PBE run on Cd2SSe [R3m, No. 160] finished: lowest optical phonon at the zone centre (negative if imaginary) = 27.22 cm⁻¹
PET-OMat-S (machine-learned potential) run on CrFeP2Pd2 [P-62m, No. 189] finished: lowest optical phonon at the zone centre (negative if imaginary) = -38.53 cm⁻¹
optB88-vdW run on SSeZr [P3m1, No. 156] finished: lowest optical phonon at the zone centre (negative if imaginary) = 109.9 cm⁻¹
LDA run on BaLaO6Ti2 [Fm-3m, No. 225] finished: lowest optical phonon at the zone centre (negative if imaginary) = -109.0 cm⁻¹
PET-MAD-S 1.6 (machine-learned potential) run on BaO2Sr [R-3m, No. 166] finished: lowest optical phonon at the zone centre (negative if imaginary) = 78.40 cm⁻¹
LDA run on Sb2Te3 [R-3m, No. 166] finished: lowest optical phonon at the zone centre (negative if imaginary) = 52.58 cm⁻¹
PET-OMAD-S (machine-learned potential) run on SnGeSe2 [R3m] finished: lowest optical phonon at the zone centre (negative if imaginary) = 40.02 cm⁻¹
PET-MAD-S 1.6+D3(BJ) (machine-learned potential) run on SiSe2 [Ibam], on the lattice of SiS2 finished: lowest optical phonon at the zone centre (negative if imaginary) = 68.67 cm⁻¹
LDA run on LiRhSc2 [Fm-3m, No. 225] finished: lowest optical phonon at the zone centre (negative if imaginary) = 163.0 cm⁻¹
MACE-MPA-0 (machine-learned potential) run on CGe3 [P3m1, No. 156] finished: lowest optical phonon at the zone centre (negative if imaginary) = 88.65 cm⁻¹
PBE run on AuLiMgSn [F-43m, No. 216] finished: lowest optical phonon at the zone centre (negative if imaginary) = 106.7 cm⁻¹
PBE run on NiAl [P4/mmm], on the lattice of TiAl finished: lowest optical phonon at the zone centre (negative if imaginary) = 36.48 cm⁻¹